Computed values

Mo(110) + ½ ML O (3-fold, 2×1) vs. amorphous SiO2, 4.1 OH/nm², initial uptake of tricarbonyl(trimethylenemethane)ruthenium with no inhibitor, precursor at 10 Pa by transition-state theory on optB88-vdW//r2SCAN+rVV10 (no better than guessing on published processes) (remark: r2SCAN+rVV10 missed its lab check on sticking probabilities; first steps on ideal surfaces, not a film's selectivity; one patch of a glass that a learned potential made; the limits are for a further step that takes 1 s or no time; the reference surface relaxed to a lower form; the slab has a lower form; this approach missed its lab check on selectivity; uptake on O-covered Mo is rough) -> lower limit of the decadic logarithm of the O-covered Mo/SiO2 uptake rate ratio at 150 °C -1.8, lower limit of the decadic logarithm of the O-covered Mo/SiO2 uptake rate ratio at 250 °C -1.4, lower limit of the decadic logarithm of the O-covered Mo/SiO2 uptake rate ratio at 350 °C -1.1, upper limit of log10 of the uptake rate on O-precovered Mo divided by that on SiO2 at 150 °C 3.4, upper limit of log10 of the uptake rate on O-precovered Mo divided by that on SiO2 at 250 °C 4.9, upper limit of log10 of the uptake rate on O-precovered Mo divided by that on SiO2 at 350 °C 6.3